DFT results

TPSS predicts that Pd2NiCd (Pmm2) (no spin) (remark: doubtful: it includes the strain energy of another functional's geometry) has a total energy relative to the FM-initialised calculation of 6.87 meV per Ni atom.
r2SCAN meta-GGA predicts that calcite-type NiCO3 (spin polarisation off) (remark: doubtful: it includes the strain energy of another functional's geometry) has a total energy relative to the FM-initialised calculation of 1571 meV per Ni atom.